When antipolar orthorhombic (Pbca) HfO2 doped with 12.5 cat.% Ti (clamped to the polar phase's (111) plane at +2% biaxial strain, in its own lowest orientation, one quasi-random Hf28Ti4O64 cell) is calculated with r2SCAN (remark: not checked against measurements), the ΔE relative to the polar Pca2_1 film is 19.4 meV per formula unit. When the etch step (*Si)Ge(OH)3 + H2O(g) → *SiH + Ge(OH)4(g) (H2O breaking the last Ge-Si back bond; once the site has reacted with 2 H2O) on (100) surface of Si0.5Ge0.5 in the 2×1 reconstruction with one H at each end of every dimer (at the Ge that starts bonded to O at 1.78, O at 1.79, O at 1.80 and Si at 2.39 Å, whose 2.39 Å bond breaks, 1.22 nm² cell) is calculated with r2SCAN+rVV10 (remark: one random arrangement of the alloy), the Si-H distance at the transition state (a bond that the reaction forms) is 2.10 Å, the scissile O–H bond length in the transition structure is 1.05 Å, the scissile Ge–Si bond length in the transition structure is 3.47 Å and the lower bound on the imaginary frequency of the transition state is 221 cm⁻¹. We ran r2SCAN+rVV10 on the reaction Si* + F* + iPrOH(g) → Si(OiPr)* + HF(g) at a top Si atom (originally bonded to 3 N and 1 F) on β-Si3N4(0001) slab whose surface carries 6.0 F atoms and 6.0 NH species per nm² (1.50 nm² cell) (remark: not checked against measurements) and found that its reaction energy of ligand uptake is 0.26 eV. We ran r2SCAN+rVV10 with HSE06 band edges on the point defect Sn_Se in Ge4Se3S (P-1) (an ordered alloy, on the 2i site with 3 Ge neighbours at a mean 2.57 Å, in the growth that favours it most, with chemical potentials relative to the elements of -0.47 eV for Sn and -0.48 eV for Se) (remark: a lower state may be missing; not checked against measurements) and found that its E_form at the VBM (q = -1) is 2.90 eV and its E_form at the VBM (q = -2) is 3.77 eV. When the band of the O-H stretch of OH bonded to Hf (one mode per cell) at the reacting site after the step O-HfI3* + H2O → O-HfI2(OH)* + HI (earlier: HfI4 binds at O-H and loses I as HI) on α-cristobalite SiO2(101) with 4.9 single silanols per nm² (1.6 nm² cell) is calculated with rev-vdW-DF2 (remark: not checked against measurements; the product may have lower forms), the I_IR per cell (E ⊥ surface) is 15 km/mol. When the reaction Cu(hfac)(cod)(g) + 2 AlH3(N(CH3)3)(g) → CuAl(s) + AlH2(hfac)(g) + cod(g) + 2 N(CH3)3(g) + 2 H2(g) (cod: 1,5-cyclooctadiene, hfac: hexafluoroacetylacetonate) is calculated with RPBE//rev-vdW-DF2 (remark: this method missed its lab check, putting depositions too far uphill), the reaction energy without zero-point or thermal corrections is -1.93 eV, the free energy change of the reaction at 200 °C, 1 bar of each gas is -3.99 eV, the free energy change of the reaction at 300 °C, 1 bar of each gas is -4.39 eV and the free energy change of the reaction at 400 °C, 1 bar of each gas is -4.78 eV. We ran binary-encounter-Bethe (BEB) theory on G0W0 levels//ωB97X-D3(BJ) on gaseous W(O)Me2 (name: dimethyloxotungsten) (remark: not checked against measurements; a ground state's spin is unsure) and found that its total electron-impact ionization cross section at 10 eV is 0.234 Å², its total electron-impact ionization cross section at 12 eV is 0.848 Å², its total electron-impact ionization cross section at 15 eV is 2.43 Å², its total electron-impact ionization cross section at 20 eV is 5.67 Å², its total electron-impact ionization cross section at 30 eV is 9.89 Å² and its total electron-impact ionization cross section at 50 eV is 13.1 Å². When N2H4 adsorbed on aminated monoclinic HfO2(001), with 3.8 bridging NH2 and 3.8 bridging OH per nm² (coverage 0.95 per nm², intact) is calculated with rev-vdW-DF2//r2SCAN+rVV10 (remark: not checked against measurements; the surface is metastable, as it has a lower form), the E_ad (negative values indicate attraction to the surface) is -1.02 eV. When the point defect Ga_Fe in bcc Fe is calculated with RPBE (remark: this method missed its lab check), the principal value of the isotropic elastic dipole tensor, P (positive = expansive) is 5.5 eV. We ran r2SCAN+rVV10//rev-vdW-DF2 on the reaction Rh(acac)(CO)2* + O* → Rh(acac)(CO)* + CO2* on Rh(211) precovered with 7.9 O per nm² (1.78 nm² cell, acac: acetylacetonate) (remark: the same calculation in rev-vdW-DF2 missed its lab check on clean surfaces' barriers; the surface itself rearranges; the layer rearranges into a higher form than its reference, and a lower one may exist; the barrier may be too high, as the path starts above the reactants' lowest state; the barrier may be too low, as DFT didn't follow the whole path; DFT didn't follow the whole path; the slab's lower magnetic state isn't used) and found that its E_a relative to separately adsorbed reactants is 2.16 eV. When the reaction Ga-O + CH3OH → Ga-OCH3 + H-O of one molecule with one Ga-O bond in InGaZnO4 (amorphous) (at one 2.01 Å bond picked as typical, with the attacked Ga bonded to 5 O, and the leaving O to 2 Ga and 2 Zn at angles of 89°, 106° and 126° to the bond, in the product) is calculated with r2SCAN+rVV10 (remark: a learned potential made the glass; other bonds change too; the molecule falls apart with no barrier), the internuclear distance r between the attacked gallium and the leaving oxygen is 3.23 Å, the distance between the attacked Ga and the O of the molecule is 1.88 Å, the distance d(O–H) between the molecule's O and the H being transferred is 1.36 Å and the internuclear distance r from the migrating H to the leaving-group O is 1.04 Å. When Sn_W + H adatom pair in a suspended 2H-WS2 monolayer is calculated with HSE06 (remark: the same atoms are lower as another defect; not checked against measurements), the association energy (neutral pair from neutral constituents, positive = bound) is 1.78 eV. When a Zn atom (bonded to 4 O at 1.86 to 2.06 Å) in amorphous phase of In-Ga-Zn-O with 4:1:1 cation stoichiometry (defect-free, quenched sample 7) is calculated with LAK on r2SCAN geometries (remark: such values missed their lab check; a learned potential made the glass), the electric quadrupole interaction constant C_Q(⁶⁷Zn) is -23.3 MHz. We ran r2SCAN ΔSCF on HSE06 geometries on an O atom (bonded to 1 O at 1.44 Å, 1 In at 2.13 Å and 1 Hf at 2.34 Å; bonded to the added In; 1.3 Å into the amorphous HfO2 from the interface) at In on Hf's site (charge +1; 0.6 Å into the amorphous HfO2 from the interface) in a stack of a-HfO2-coated a-InGaZn4O7 (remark: atoms' shifts narrowly missed their lab check; one small model of the interface; includes a wider rearrangement of the stack) and found that its core-level shift (CLS) of O 1s from its mean binding energy inside the pristine (defect-free) amorphous HfO2 is 2.40 eV. When Ni on Si's site in 3C-SiC (F-43m) (3C polytype, charge 0, spin 1, about Cs symmetry, nucleus: C with 4 Si at 1.88 to 1.89 Å, 4.76 Å from the atom with the most spin, mean of 2 alike) is calculated with r2SCAN on HSE06 geometries (remark: in a test radical the isotropic part was over 25% off the all-electron value), the isotropic HFCC for ¹³C is 6.24 MHz and the anisotropic ¹³C HFC A_aniso (A∥ = A_iso + 2A_aniso) is 1.20 MHz. We ran PBEsol on HSE06 geometries on C_O–Y_Zr in hafnium zirconium oxide (HfZrO4) (Pc) (polar orthorhombic phase, Hf and Zr in alternate (001) planes, charge +2, spin 1/2, on the O site with 2 Hf and 2 Zr at a mean 2.19 Å, about C1 symmetry, nucleus: Zr with 6 O at 2.06 to 2.19 Å and 1 C at 2.34 Å, 2.34 Å from the atom with the most spin) (remark: the isotropic part lacks core polarization) and found that its axial hyperfine parameter b of ⁹¹Zr (defined by A∥ = a + 2b) is -5.15 MHz. We ran DD-PBE0 on HSE06 geometries on Si on B's site next to a vacancy of B in h-BN (P63/mmc) (at the measured lattice, charge -1, spin 1/2, about C1 symmetry, nucleus: N with 3 B at 1.44 to 1.47 Å, 2.44 Å from the atom with the most spin) and found that its ¹⁴N Fermi contact hyperfine constant is 11.2 MHz, its nitrogen-14 anisotropic hyperfine parameter (A∥ − a)/2 is 1.87 MHz, its ¹⁴N quadrupole coupling constant e²qQ/h is -0.19 MHz and its atomic spin population (Voronoi partitioning) is 0.029 electrons. We ran HSE06 on a V_O–2F complex near the o-Hf0.5Zr0.5O2(100)/a-SiO2 interface (1.9 Å into the amorphous SiO2 from interface 1) (remark: one site in one model; not checked against measurements) and found that its reaction energy of passivation, atoms exchanged with F2 molecules (negative if exothermic), E_F at gap center of orthorhombic Hf0.5Zr0.5O2 is -7.40 eV and its passivation reaction energy (negative if exothermic) from 2 HF, releasing H2 (Fermi level at mid-gap of orthorhombic Hf0.5Zr0.5O2) is -1.59 eV. We ran r2SCAN+rVV10 on Zn-Ge co-doped wurtzite GaN with 12.5% Zn and 12.5% Ge on the cation sites (stress-free, one quasi-random Ga36Zn6Ge6N48 cell) (remark: not checked against measurements) and found that its a-axis lattice constant is 3.180 Å and its lattice parameter c is 5.183 Å. We ran r2SCAN on Ru (Fm-3m) (in biaxial tension in (110), equal strains in the plane, free along its normal) (remark: not checked against measurements; approximate; only a few wavevectors were tested) and found that its ideal strength (true stress, limited by phonon instability) is 18.0 GPa and its equibiaxial engineering strain at the onset of instability is 3.0 %. We ran r2SCAN ΔSCF on an In atom (neighbours O at 2.07, 2.09, 2.13, 2.16 and 2.17 Å; nearest metal Zn at 3.21 Å; 2.67 Å from the defect) at interstitial H (charge +1; as a hydroxyl; nearest metals In at 2.7 Å, In at 2.7 Å, In at 2.9 Å, Zn at 3.1 Å and In at 3.1 Å) in amorphous phase of In-Ga-Zn-O with 10:1:1 cation stoichiometry (remark: not checked against measurements; a learned potential made the glass; without the cell's charged background, about 0.2 eV higher per unit of positive charge) and found that its indium 3d core-level binding energy minus its mean value in the film without defects is 0.07 eV. We ran HSE06 ΔSCF on r2SCAN geometries on In_Ga–Mg_Ga in β-Ga2O3 (charge -1, on the Ga site with 6 O at 1.94 to 2.07 Å, atom: In with 6 O at 2.09 to 2.21 Å, part of the defect) (remark: such values missed their lab check, which had only other elements) and found that its In 3d core-level shift with respect to In_Ga in the 0 charge state is -0.44 eV. When Rh(acac)(COD) + SiCl4 → Rh(COD)Cl + SiCl3OC(CH3)(CHC(CH3)(O)) (gas phase) (acac: acetylacetonate, cod: 1,5-cyclooctadiene) is calculated with r2SCAN-D4//ωB97X-D3(BJ) (remark: not checked against measurements), the ΔH_TS (298 K, singlet, step 1 of 2, vs. separated reactants) is 51.6 kJ mol⁻¹. We ran harmonic transition-state theory on RPBE//rev-vdW-DF2 on the reaction Ta((CH3)3CN)(N(CH3)2)3(NH3)* → Ta((CH3)3CN)(HN(CH3)2)(N(CH3)2)2(NH2)* on N-terminated ε-TaN(10-11) (remark: a pose with a barely broken bond is lower; further bonds break past the saddle) and found that its log10 of the rate constant of the forward reaction in s⁻¹ at 200 °C is 4.5, its log10 of the rate constant of the forward reaction in s⁻¹ at 300 °C is 6.2 and its log10 of the rate constant of the forward reaction in s⁻¹ at 400 °C is 7.4. When (111) cleavage through a layer of substitutional Te on Ir sites in Ir (Fm-3m) (3.91 Te per nm² or 1 per 4 primitive cells of the plane, neutral cell, cut between atomic planes 2.22 Å apart) is calculated with RPBE on rescaled r2SCAN geometries (remark: not checked against measurements), the relaxed W_sep (total for the two surfaces) is 2.32 J/m^2. When TaAl3 intermetallic (I4/mmm) (D022 structure, in tension along [111], other stresses relaxed) is calculated with r2SCAN (remark: past the first instability in r2SCAN), the effective elastic modulus of the slowest sound wave at tensile strain ε = 15% is 15.6 GPa and the effective elastic modulus of the slowest sound wave at tensile strain ε = 17.5% is 4.9 GPa. When the reaction O-H* + Ti(OiPr)4 → O-Ti(OiPr)3* + iPrOH (first ligand exchange) on monoclinic ZrO2(-111) surface, hydroxylated to 2.3 terminal OH nm⁻² and 2.3 bridging OH nm⁻², with 2.3 H2O nm⁻² (1.33 nm² cell) is calculated with transition-state theory on HSE06-D3(BJ)//r2SCAN+rVV10 (remark: r2SCAN+rVV10 missed its lab check on barriers; the products lie above the transition state), the log10 of the rate coefficient in s⁻¹ for crossing the barrier out of the adsorbed state at 100 °C is 3.6, the log10 of the rate coefficient in s⁻¹ for crossing the barrier out of the adsorbed state at 200 °C is 5.6, the log10 of the rate coefficient in s⁻¹ for crossing the barrier out of the adsorbed state at 300 °C is 6.9 and the log10 of the rate coefficient in s⁻¹ for crossing the barrier out of the adsorbed state at 400 °C is 7.8. When an O vacancy with added S near the interface of amorphous HfO2 on amorphous InGaZnO4 (5.7 Å into the amorphous HfO2 from interface 1) is calculated with HISS (remark: one site in one model; a metastable level in HSE06; the passivant doesn't stay bonded at the defect; the defect moves or rebonds away from this site; includes a wider rearrangement of the stack; its depth differs with its charge; the same calculation in HSE06 missed its lab check), the (+3/+2) charge transition level above the VBM of amorphous InGaZnO4 is 2.09 eV. We ran RPBE//r2SCAN+rVV10 on Br-substituted hydroxylated hexagonal La2O3(0001) (rearranged OH termination, 10.0 OH replaced per nm²) (1.20 nm² cell) (remark: a rebuilt layer, which a real surface needn't reach) and found that its change in the vacuum level from the unmodified surface, with potentials aligned deep in the slab is 2.62 eV. When the aqueous oxidation of the Si-Si bond of SiF-Si at a corner of a ten-atom cage cut from silicon and capped with H, as on a (111) face (a cluster model of silicon) by H2SO5 (3 further explicit waters, etchant at 1 mol/L, its parts already together, one-step oxidation) is calculated with ωB97M-V/SMD//B3LYP-D4 (remark: this method missed its lab check), the gas-phase electronic component of the free-energy barrier at 25 °C is 177.7 kJ mol⁻¹, the implicit solvation contribution to the free energy barrier at 25 °C is -121.8 kJ mol⁻¹, the ΔZPE term of the free-energy barrier ΔG‡ at 25 °C is -0.7 kJ mol⁻¹, the ΔH_therm contribution to ΔG‡(25 °C) is 0.4 kJ mol⁻¹ and the entropic component of the activation free energy (−TΔS, 25 °C) is 57.4 kJ mol⁻¹. When the reaction Al(CH3)3* → Al(CH3)2* + CH3* on Al/Ni-terminated NiAl(110) precovered with 1.2 iPr-dad per nm² (1.64 nm² cell, iPr-dad: 1,4-diisopropyl-1,4-diazabutadiene) is calculated with optB88-vdW//rev-vdW-DF2 (remark: this method puts whole depositions too far uphill), the reaction energy with each species adsorbed separately is 0.04 eV. We ran r2SCAN on the point defect V_Ti in anatase TiO2 (net spin 1 μB at charge -1 and 0 μB at charge -2, in a metastable form at charge -2) (remark: one charge is never the lowest (negative U)) and found that its mass-weighted atomic displacement between the relaxed -1 and -2 charge states is 2.00 amu^½ Å and its maximum ionic displacement between the -1 and -2 charge states is 0.16 Å.